Computed values

Q: What does r2SCAN meta-GGA give for Sr5V3O12Cl [P6_3/m]?
A: The density is 4.12 g/cm³, the energy above competing phases is -14 meV/atom and the cohesive energy is 5.92 eV/atom.

Task: estimate the r2SCAN meta-GGA result for Ti3OsB4 [Pmmm].
Answer: density 7.80 g/cm³, energy above competing phases 11 meV/atom, cohesive energy 6.89 eV/atom and states at Fermi level 0.19 per eV per atom

Q: What does r2SCAN meta-GGA give for LaMg5Ga2 [Immm]?
A: The density is 3.60 g/cm³, the energy above competing phases is 29 meV/atom, the cohesive energy is 2.57 eV/atom and the states at Fermi level is 0.36 per eV per atom.

Q: What does r²SCAN+rVV10 give for Mg2ZnAs2 [P3m1]?
A: The density is 4.42 g/cm³, the energy above competing phases is 5 meV/atom and the cohesive energy is 2.89 eV/atom.

Task: estimate the r2SCAN meta-GGA result for NaMg4Ag5 [P4/mmm].
Answer: density 5.82 g/cm³, energy above competing phases 33 meV/atom, cohesive energy 2.37 eV/atom and states at Fermi level 0.29 per eV per atom

Task: estimate the r²SCAN+rVV10 result for SrGa4Se7 [Pc].
Answer: density 4.85 g/cm³, energy above competing phases 30 meV/atom and cohesive energy 3.71 eV/atom

Task: estimate the r2SCAN meta-GGA result for Sc2CoGeSi [C2/m].
Answer: density 5.05 g/cm³, energy above competing phases 3 meV/atom, cohesive energy 5.09 eV/atom and states at Fermi level 0.54 per eV per atom

Task: estimate the r2SCAN meta-GGA result for orthorhombic Ca2Si.
Answer: density 2.18 g/cm³, energy above competing phases -43 meV/atom and cohesive energy 3.49 eV/atom
Measurements on Ca2Si (Pnma) find a density of 2.12 g/cm³ (X-ray density).

Q: What does r2SCAN meta-GGA give for Pr2Pt3Si5 [Ibam]?
A: The density is 9.41 g/cm³, the energy above competing phases is -22 meV/atom and the states at Fermi level is 0.22 per eV per atom.

Q: What does r2SCAN meta-GGA give for SrO [Pm-3m]?
A: The density is 5.77 g/cm³ and the energy above competing phases is 381 meV/atom.
Measurements on SrO (Fm-3m) find a density of 5.02 g/cm³.

Task: estimate the r²SCAN+U result for BaMnP2O7 [P2_1/c].
Answer: density 3.93 g/cm³ and energy above competing phases -6 meV/atom

Task: estimate the r2SCAN meta-GGA result for In2O(PO4) [P-1].
Answer: density 5.64 g/cm³, energy above competing phases -16 meV/atom and cohesive energy 4.90 eV/atom

Q: What does HSE06 hybrid DFT give for ErBiO3 [Pnma]?
A: The density is 9.62 g/cm³ and the energy above competing phases is 52 meV/atom.

Task: estimate the r2SCAN meta-GGA result for YTiNi [P4/nmm].
Answer: density 5.57 g/cm³, energy above competing phases -38 meV/atom and states at Fermi level 1.00 per eV per atom

Task: estimate the vdW-DF3-opt2 result for Pb3CdSe4 [Pm-3m].
Answer: density 7.85 g/cm³, energy above competing phases 55 meV/atom and states at Fermi level 0.11 per eV per atom

Task: estimate the r²SCAN+rVV10 result for Tl2Ag2GeTe4 [P2/c].
Answer: density 7.51 g/cm³, energy above competing phases 141 meV/atom, cohesive energy 2.85 eV/atom and states at Fermi level 0.26 per eV per atom